r2SCAN with half a core hole predicts that an O atom (neighbours In at 2.16 Å (which has 5 O), In at 2.19 Å (6 O), In at 2.25 Å (6 O), In at 2.26 Å (6 O)) in amorphous InGaZnO_x (In/Ga/Zn molar ratio 5/1/6) (defect-free, quenched sample 6, 1 eV broadening, energy scale calibrated to ZnO's measured peak) (remark: such values missed their lab check; a learned potential made the glass) has an O K-edge absorption onset at a cross section of 0.25 Mb of 531.72 eV, a centroid energy of the O K-edge absorption spectrum between 528 and 548 eV of 537.99 eV, a 1st peak energy in O K-XANES (of 2 peaks) of 534.1 eV and an energy of the 2nd of 2 peaks in the O K-edge XANES of 537.0 eV.
r2SCAN ΔSCF on r2SCAN+rVV10 geometries predicts that a Mo atom (in ClMoO2; bonded to 2 O and Cl, and to O of the surface) of reacted MoO2Cl2 (split into ClHMoO3 (with OH from the slab, with no bond to the surface) and Cl (on Zn)) on hydroxylated wurtzite ZnO(10-10) with 3.0 terminal OH, 3.0 bridging OH and 3.0 H2O per nm² (coverage 0.75 per nm²) (remark: not checked against measurements; other products may be lower; less sure, as electrons probably drifted into a level that the hole pulls down; less sure for a transition metal in a compound) has a Mo 3d5/2 core-level shift (CLS) referenced to Mo with 2 O and 2 Cl neighbors in the free MoO2Cl2 molecule of -2.39 eV and a Mo 3d5/2 binding energy shift due to final-state effects (reference: Mo attached to 2 O and 2 Cl in an isolated MoO2Cl2 molecule) of -1.43 eV.
DFT-r2SCAN gives an O atom (bonded to 4 In; 3.44 Å from the defect) at an O vacancy holding two H (charge +2; as one H on metal and a hydroxyl; the missing O was bonded to 4 In; nearest metals In at 2.1 Å, In at 2.1 Å, In at 2.4 Å, In at 2.6 Å and In at 3.5 Å) in amorphous In2O3 (remark: not checked against measurements; a learned potential made the glass; without the cell's charged background, about 0.2 eV higher per unit of positive charge; with the core hole its sign may differ) an initial-state chemical shift of the O 1s binding energy from its mean in the defect-free film of 0.18 eV and an initial-state contribution to the O 1s binding energy shift, referenced to the same atom with no defect present of 0.15 eV.
DD-PBE0 on HSE06 geometries predicts that substitutional magnesium on the gallium site paired with substitutional oxygen on the phosphorus site (Mg_{Ga}–O_{P}) in zincblende GaP (F-43m) (charge -1, spin 1/2, about Cs symmetry, nucleus: P with 4 Ga at 2.36 to 2.38 Å, 2.38 Å from the atom with the most spin) has a net spin within the atom's Voronoi cell of 0.045 electrons.
r2SCAN+rVV10//rev-vdW-DF2 predicts that gaseous InAsC12H28 in the saturated vapor over solid In2(C8H18As)2(Et)4 (C8H18As has SMILES CC(C)(C)[As-]C(C)(C)C) (molecular crystal, space group P2/c, 2 formula units per primitive cell) (remark: the same calculation in rev-vdW-DF2 missed its lab check on differences between like compounds; melting and decomposition are ignored) has a mole fraction in the saturated vapor at a total pressure of 1 Torr of 0.026.
PBEsol ΔSCF on r2SCAN+rVV10 geometries gives a C atom (in C2H5Zn; bonded to 3 H and C) of the adsorbed product of the step S-H* + ZnEt2 → S-ZnEt* + C2H6 on (SH + H)/Ge(100)-(2×1) (one pair per dimer, all SH on one side of the row) (coverage 0.78 per nm²) (remark: its lab check passed, but had no case like this; the product may have lower forms) an E_B(C 1s) (adsorbate-free surface E_vac = 0, calibrated to one experimental line) of 289.35 eV.
TASK predicts that N on O's site near the interface of amorphous Al2O3 on amorphous InGaZn4O7 (6.4 Å into the amorphous InGaZn4O7 from interface 1, at a site bonded to 1 Ga + 1 In + 2 Zn) (remark: one site in one model; a nearby site is lower; a lower state of another sort isn't counted; includes a wider rearrangement of the stack; not converged with the cell's size; the same calculation in HSE06 missed its lab check) has an effective electron correlation energy, U_eff, of the defect in charge state +4 of -1.45 eV.
binary-encounter-Bethe (BEB) theory on G0W0 levels//ωB97X-D3(BJ) predicts that gaseous Sn(vinyl)3 (name: trivinyltin) (remark: not checked against measurements) has a total ionisation cross section σ_ion for 50 eV electrons of 20.1 Å², a total ionisation cross section σ_ion for 70 eV electrons of 20.6 Å², a total ionisation cross section σ_ion for 100 eV electrons of 19.5 Å², a total ionisation cross section σ_ion for 200 eV electrons of 14.9 Å², a total ionisation cross section σ_ion for 500 eV electrons of 8.51 Å² and a total ionisation cross section σ_ion for 1000 eV electrons of 5.10 Å².
PBEsol ΔSCF on HSE06 geometries gives an O atom (bonded to 1 Si at 1.60 Å and 1 Hf at 2.00 Å with an angle of 129°; 8.1 Å from the defect's centre; 0.9 Å into the amorphous SiO2 from the other interface) at interstitial H (charge -1; 4.7 Å into the amorphous SiO2 from the interface) in a stack of m-HfO2(001) on a-SiO2 (remark: atoms' shifts narrowly missed their lab check; one small model of the interface; includes this model's interface dipole) a ΔE_B(O 1s) relative to the average inside defect-free monoclinic HfO2 of -0.09 eV, an O 1s binding-energy shift excluding final-state screening, referenced to the average inside monoclinic HfO2 without the defect of -0.87 eV and an O 1s core-level shift due to final-state effects, taking as reference the mean line inside the defect-free monoclinic HfO2 layer of 0.78 eV.
DFT-HSE06 predicts that substitutional zinc on the gallium site paired with an interstitial hydrogen atom (Zn_{Ga}–H_{i}) in beta-Ga2O3 (charge +1, spin 1/2, on the Ga site with 4 O at a mean 1.84 Å, about C1 symmetry, nucleus: Zn with 4 O at 1.84 to 2.04 Å, part of the defect, 2.01 Å from the atom with the most spin) (remark: the isotropic part lacks core polarization) has an isotropic hyperfine coupling constant of ⁶⁷Zn of -12.8 MHz and a b(⁶⁷Zn) (hyperfine convention A∥ = a + 2b) of -1.32 MHz.
PBEsol + harmonic transition-state theory on rescaled r2SCAN geometries and vibrations predicts that diffusion of interstitial sulfur in hexagonal TaN (P-62m) (at rest S takes a site of N and pushes that atom out, in the slowest direction, within the (001) plane) (remark: not checked against measurements; the small cell strains the interstitial, raising its energy; the small cell strains the saddle, raising its energy; one saddle of the network is mostly a move of host atoms, with an assumed prefactor; a lower path may have been missed; most of the impurity would be trapped at vacancies, so a measured diffusivity would be lower) has a log10 of the diffusion coefficient in m²/s at 100 °C of -76.2, a log10 of the diffusion coefficient in m²/s at 400 °C of -45.1, a log10 of the diffusion coefficient in m²/s at 800 °C of -30.7, a diffusion E_a (local Arrhenius slope, 400 °C) of 5.16 eV and a log₁₀ of the diffusivity prefactor in m²/s at 400 °C of -6.5.
rev-vdW-DF2 gives Hf(cyclo[CCHCHCHCH])CpCl adsorbed on Hf/N-terminated HfN(100) a Hf–Cl bond distance in the adsorbate of 2.50 Å.
optB86b-vdW on r2SCAN geometries gives vacancy-mediated hafnium diffusion in hexagonal NbSi2 (P6222) (on Nb's site, paired with a vacancy of Nb) (remark: the same calculation in r2SCAN missed its lab check; an upper bound) an extrinsic diffusion activation energy (fixed vacancy concentration) of 4.63 eV.
LDA on r2SCAN+rVV10 geometries gives a polar o-phase (Pca21) ZrO2 (111) layer between two grounded Pd (111) contacts (6 cation planes thick, fcc Pd strained to fit the film, abrupt single-domain model, polarization counted from cubic fluorite) (remark: the same calculation in r2SCAN+rVV10 missed its lab check; includes any change in the interface's bonding) an n-type Schottky barrier for P away from the electrode relative to P toward it of 0.15 eV.
RPBE gives an O vacancy near the interface of SiO2 on strain-relaxed Si0.5Ge0.5(001) (0.1 Å into the Si0.5Ge0.5 from interface 1, total charge 0, reaction: Si-Si + H2 → Si-H + H-Si) (remark: one path at one site in one model; not checked against measurements) a transition-state energy, E_TS, with the bare neutral site and H2 in the gas phase as the energy zero of 2.47 eV and an energy of the final state with respect to the neutral site plus free H2 of 0.85 eV.
DFT-r2SCAN predicts that an In atom (with a share of the trapped electrons; neighbours O at 2.08, 2.12 and 2.31 Å; nearest metal Zn at 2.61 Å; 1.79 Å from the defect) at an O vacancy holding one H (charge -1; as H on metal; the missing O was bonded to 2 In and 2 Zn; nearest metals Zn at 1.7 Å, In at 1.8 Å, Zn at 2.0 Å, In at 2.4 Å and In at 3.5 Å) in amorphous In-Ga-Zn oxide (In:Ga:Zn = 2:1:3) (remark: not checked against measurements; a learned potential made the glass; it may ionize in a larger cell; metals trap two of the electrons, and in HSE06 such forms are almost never as stable as charge +1; without the cell's charged background, about 0.2 eV higher per unit of positive charge; with the core hole its sign may differ) has an initial-state chemical shift of the In 1s binding energy from its mean in the defect-free film of -0.11 eV and an initial-state contribution to the In 1s binding energy shift, referenced to the same atom with no defect present of 0.12 eV.
rev-vdW-DF2 gives an ordered monolayer of the amine C4H11N (R-NH2 → RNH2*, R = butyl) on bare WC(0001), ending in W (3.9 molecules per nm², 2 per cell) (remark: this kind of calculation missed its lab check; such changes were mostly too negative) an overlayer-induced change in work function ΔW of -2.56 eV.
HSE06 on r2SCAN geometries predicts that an O atom (bonded to 1 In and 2 Ga at 1.84 to 2.19 Å) in amorphous indium gallium oxide with an atomic In:Ga ratio of 1:5 (defect-free, quenched sample 5) (remark: such values missed their lab check; a learned potential made the glass; the sign means little, as η is near 1) has a ¹⁷O C_Q of -5.84 MHz.
optB86b-vdW on r2SCAN geometries predicts that Fe dissolved in trigonal W2C (P-31m) (rich limits set by the pure elements or spontaneous vacancies, ignoring other compounds) (remark: the same calculation in r2SCAN missed its lab check) has an equilibrium activation energy Q for diffusion via W vacancies in the W-rich limit, measured from its lowest-energy site of 4.06 eV and a C-rich equilibrium activation enthalpy of diffusion via V_W, with its most stable site as the zero of energy of 3.98 eV.
DFT-HSE06 gives substitutional manganese on the aluminum site (Mn_{Al}) in alpha-Al2O3 (R-3c) (charge 0, spin 2, about C1 symmetry, nucleus: O with 3 Al at 1.87 to 2.00 Å and 1 Mn at 1.88 Å, 1.88 Å from the atom with the most spin) a ¹⁷O Fermi contact term of 1.72 MHz, an axial component of the ¹⁷O hyperfine tensor, (A∥ − A_iso)/2 of 2.27 MHz, a net spin within the atom's Voronoi cell of 0.011 electrons, a N_s↑ − N_s↓ in the atom's PAW sphere of -0.001 electrons and a PAW-sphere p spin population of the atom of -0.009 electrons.
RPBE predicts that a Na adatom on Ir(111) (remark: the same calculation in r2SCAN+rVV10 missed its lab check on barriers) has an activation energy for adatom hopping along the easiest direction of 0.019 eV.
rev-vdW-DF2 predicts that decomposition of adsorbed CCHCHCC to adsorbed CCHCHC and adsorbed atomic carbon on Al/Ru-terminated RuAl(110) (remark: not checked against measurements) has a reaction energy at infinite separation of the adsorbed species of -0.14 eV.
harmonic transition-state theory on RPBE//rev-vdW-DF2 gives the surface reaction SiH2Cl2* → SiH2Cl* + Cl* over NiSi(111) (Ni/Si termination) at an iPr-amd coverage of 1.3 per nm² (1.54 nm² cell, iPr-amd: N,N'-diisopropylacetamidinate) a lg(k_rev/s⁻¹) at 300 °C, site-normalised, unit coverages of -2.4 and a base-10 logarithm of the reaction probability per incident gas molecule at 300 °C, if not blocked by the layer of -15.0.
rev-vdW-DF2 gives the elementary step *BOC(CH3)(CHC(CH3)(O)) → *acac + *B over Pt(111) (acac: acetylacetonate) (remark: not checked against measurements) a reaction energy at infinite separation of the adsorbed species of 1.41 eV.